Formula & Space group & System & Theory & Result \\
\hline
ordered Mg0.6Cd0.4O & Immm & constrained to the Mg3Zn2O5 lattice & DFT (PBE) & polycrystalline shear modulus in the Voigt-Reuss-Hill approximation 105.5 GPa; isotropic Young's modulus in the Voigt–Reuss–Hill (VRH) scheme 276.0 GPa \\
Zn4TeO7 & F-43m & - & DFT-LDA & polycrystalline shear modulus in the Voigt-Reuss-Hill approximation 34.17 GPa; isotropic Young's modulus in the Voigt–Reuss–Hill (VRH) scheme 95.45 GPa; second-order elastic constant C11 175.2 GPa; second-order elastic constant C12 143.4 GPa; second-order elastic constant C44 56.68 GPa; Poisson's ratio (Hill) 0.397 \\
magnesium cadmium zinc oxide MgCdZn4O6 & P2/m & - & DFT (PBEsol) & polycrystalline shear modulus in the Voigt-Reuss-Hill approximation 63.40 GPa; isotropic Young's modulus in the Voigt–Reuss–Hill (VRH) scheme 169.5 GPa; Poisson's ratio (Hill) 0.337; longitudinal sound velocity vl (polycrystalline) 6.221 km s⁻¹; transverse elastic wave velocity in the polycrystal 3.086 km s⁻¹ \\
ordered Y3In0.5Al0.5N4 & P-42m & - & PET-OMAD-S (machine-learned potential) & polycrystalline shear modulus in the Voigt-Reuss-Hill approximation 32.95 GPa; isotropic Young's modulus in the Voigt–Reuss–Hill (VRH) scheme 90.69 GPa; second-order elastic constant C11 161.2 GPa; second-order elastic constant C12 105.0 GPa; second-order elastic constant C13 110.1 GPa; second-order elastic constant C33 132.1 GPa \\